Within rigid-ion Morse (force field), ordered Zr0.5Ti0.5O2 (I-4m2) (-3% uniaxial deformation along [001]) is found to have a lowest optical phonon at the zone centre (negative if imaginary) of 206.6 cm⁻¹.